We ran rVV10 on Li₄NI (space group P4/nmm, tetragonal) and found that its hole effective mass (harmonic mean over directions) is 1.052 m₀.

When scandium tin selenide (Sc₂SnSe) (space group R3̄m, rhombohedral) is calculated with MACE-MPA-0 (machine-learned potential), the C44 is 61.07 GPa, the Poisson's ratio (Hill) is 0.292, the speed of sound (longitudinal, polycrystalline) is 4.648 km/s, the polycrystalline shear wave velocity is 2.521 km/s and the Debye temperature from elastic constants is 296.1 K.